Simulation summary

[r²SCAN] AgRbLi2Te2 (space group P4mm): formation energy from the elements = -0.85 eV/atom
[r²SCAN] Ni4Cu3 (space group I4/mmm) (remark: doubtful): formation energy from the elements = 0.10 eV/atom
[MACE-MPA-0+D3(BJ) (machine-learned potential)] YAl2CNO (space group R-3m): formation energy from the elements = -1.66 eV/atom
[AM05] Hf3Co2Li3 (space group P-62m) (remark: doubtful: it includes the strain energy of another functional's geometry): formation energy from the elements = 0.00 eV/atom
[r2SCAN+SOC] C18H12AgS12 (space group P-1) (remark: doubtful: it includes the strain energy of another functional's geometry): formation energy from the elements = 0.06 eV/atom
[PET-MAD-S 1.6 (machine-learned potential)] HgCl2 (space group Pnma) (remark: doubtful: it includes the strain energy of another functional's geometry): formation energy from the elements = -0.80 eV/atom; vs expt.: formation enthalpy -224.3 kJ/mol (298.15 K)
[AM05] Y3PdNiCuAl3 (space group P-6) (remark: doubtful: it includes the strain energy of another functional's geometry): formation energy from the elements = -0.64 eV/atom
[rSCAN] Hf4C3N (space group Cmmm) (remark: doubtful: it includes the strain energy of another functional's geometry): formation energy from the elements = -1.46 eV/atom
[PET-OMat-S (machine-learned potential)] CoCuAgAl3 (space group I4/mmm): formation energy from the elements = -0.27 eV/atom
[MS2] Ca2ScVO6 (space group P4/mmm) (remark: doubtful: it includes the strain energy of another functional's geometry): formation energy from the elements = -2.96 eV/atom
[PET-OMat-S (machine-learned potential)] CsRbNiI5 (space group Imm2): formation energy from the elements = -0.94 eV/atom
[mBEEF] Ni3Pb (space group Pm-3m) (remark: doubtful: it includes the strain energy of another functional's geometry): formation energy from the elements = 0.13 eV/atom